HSE06 hybrid DFT gives an adatom of Pd on free-standing monolayer 1T-PtSe2 (remark: such sites, shapes and spins missed their lab check) a perpendicular height of the Pd atom above the sheet's outermost atomic plane for q = 0 of 1.46 angstrom, a Pd Bader charge, charge state 0 of 0.06 e, a spin magnetic moment per supercell, charge state -1 of 1 μ_B, a minimum Pd–Se distance for defect charge -1 of 2.55 angstrom, a perpendicular height of the Pd atom above the sheet's outermost atomic plane for q = -1 of 1.57 angstrom and a Pd Bader charge, charge state -1 of -0.02 e.